DFT results

[PBEsol] UCoSb2 (P4/nmm) (remark: not the ground state): formation energy = -0.24 eV per atom
[r²SCAN] rhombohedral Hf₂FeN (R3m, no. 160): formation energy = -0.83 eV per atom
[TM] tetragonal ordered Ba₀.₅Sr₀.₅Au₂Sn₂ (P4mm, no. 99) (remark: doubtful: it includes the strain energy of another functional's geometry): formation energy = -0.59 eV per atom
[PBEsol] tetragonal La₂Ru₃CoZn₄ (P4̄m2, no. 115): formation energy = 0.02 eV per atom